According to PBEsol, the S_O defect (2-fold site) in In6 O12 Te1 [R-3, no. 148] (doped with 4.17% sulfur) has an absorption edge at α = 10 μm⁻¹ of 2.822 eV, a reflectance R at λ = 589 nm of 18.39 %, a refractive index at a wavelength of 589 nm of 2.482, an optical constant k at λ = 589 nm of 0.200, a refractive index at a wavelength of 193 nm of 2.260 and an optical constant k at λ = 193 nm of 0.796.